Simulation summary

## Rb4O15 (space group #1)
r²SCAN results
density: 2.92 g/cm³
energy above competing phases: 126 meV/atom
cohesive energy: 2.88 eV/atom

## Y2MgCo4Zn (space group Pmm2)
r²SCAN results
formation energy: -0.16 eV per atom